Computed values

r2SCAN predicts that CaMgSn (P4/nmm) has a Hill shear modulus of 31.47 GPa, a VRH-averaged elastic modulus E of 76.01 GPa, an elastic stiffness constant C11 of 93.65 GPa, an elastic stiffness constant C12 of 10.33 GPa, an elastic stiffness constant C13 of 25.54 GPa and an elastic stiffness constant C33 of 79.60 GPa. PBEsol gives Sc2SiO5 (Cmc21) a static dielectric constant κ of 12.2. PET-MAD-S 1.6 (machine-learned potential) gives Mg2Zn3Al (R-3m) a bulk modulus of 63 GPa. PBEsol gives Mg₃Ru₂Ag (P4/mmm) (remark: without LO-TO splitting) a top zone-centre optical mode of 337 cm^-1. HISS predicts that Ir2PbGe (P-6m2) (remark: doubtful) has a DOS within ~0.4 eV of EF of 0.320 states/eV per atom. SevenNet-l3i5 (machine-learned potential) predicts that Ir₂AlSi (Fm3̄m) has a lowest ω_opt(Γ) (< 0 if imaginary) of 84.26 cm^-1. BEEF-vdW predicts that MgSnTe₂ (P3m1) (remark: without LO-TO splitting) has a top zone-centre optical mode of 231 cm^-1. DD-PBE0 gives La₃YSe₆ (P3m1) a theoretical band gap of 2.48 eV.